DFT results

formula, space group, system, method, remark, result, experiment
ordered Hf0.25Zr0.75O2, #89, -, HSE, -, a 5.097 Å; c lattice constant 5.067 Å; calculated density 7.319 g/cc; avg. NN distance r_NN 2.077 Å, -
chalcopyrite MgSiAs2, -, -, SCAN, -, volume 23.3 Å^3/atom, -
Li2MoF6, P312, -1.5% biaxial strain in the (0001) plane, WC, -, total magnetic moment per atom 0.22 μ_B/atom, -
Pd3PtCo4, #160, -, DFT-LDA, -, total magnetic moment per atom 1.01 μ_B/atom, -
SnMg2K4Si, #38, -, GGA-PBEsol, -, volume 35.8 Å^3/atom, -
Cs2ZnSi, Cmcm, "-3% biaxial strain in the (001) plane, other dimensions held", HSE, -, calculated minimum direct band gap 0.988 eV; m_h* (harmonic average over directions) 0.570 m_0; strain energy 7.778 meV atom⁻¹; mean in-plane stress σ_∥ (positive = tensile) -1.164 GPa, -
TlSe-type In0.5Ga0.5Te, #140, (100) plane strained biaxially by -3%, SOGGA, -, strain energy 12.52 meV atom⁻¹; mean in-plane stress σ_∥ (positive = tensile) -2.458 GPa, -
IrMg2Ca, #63, "+1% (001) biaxial strain, out-of-plane dimension fixed", r²SCAN, -, N(E) within ~0.2 eV of E_F 0.392 states/eV per atom; strain energy 1.627 meV atom⁻¹; mean in-plane stress σ_∥ (positive = tensile) 1.206 GPa, -
Ta4Zr4SiGe3, #6, with the lattice vectors of Zr4Mo4SiGe3, HSE, -, N(E) within ~0.4 eV of E_F 0.399 states/eV per atom, -
Y2HfIr3, P4/mmm, -, MS0, -, ΔE_f -0.81 eV atom⁻¹, -
CuAl2S3I, Cm, -, PET-MAD-S 1.6 (machine-learned potential), -, volume 22.3 Å^3/atom, -
W2Pb2N5, #12, -, vdW-DF-cx, -, N(E) within ~0.2 eV of E_F 0.369 states/eV per atom, -
hcp Ni, P63/mmc, -, GGA-PBEsol, -, total magnetic moment per atom 0.63 μ_B/atom, Ni (Fm-3m): saturation moment per atom 0.606 μB (at absolute zero)
MoTa5, #164, -, MACE-MPA-0 (machine-learned potential), without LO-TO splitting, highest-frequency Γ mode without LO–TO splitting 173 cm⁻¹, -
Sn6CuAu3Ni2, #162, (0001) plane strained biaxially by +1%, r²SCAN, -, volume 20.1 Å^3/atom, -
Sb2Se2Te, R3m, +1.2% shear strain between [11-20] and [0001], rev-vdW-DF2, -, strain energy 0.338 meV atom⁻¹; shear component of the stress tensor 0.314 GPa, -